ordered W0.5Mo0.5 (space group Pmmm), under biaxial strain of -3% in the (100) plane; PBEsol; largest W–ligand distance in the first coordination shell 2.694 angstrom; strain perpendicular to the (100) plane 2.420 %